We ran r2SCAN+rVV10 on Zn_i in ordered Mg0.5Hg0.5Se0.5S0.5 in #160 and found that its ΔM_tot of the cell on adding one Zn atom is 0.00 μB.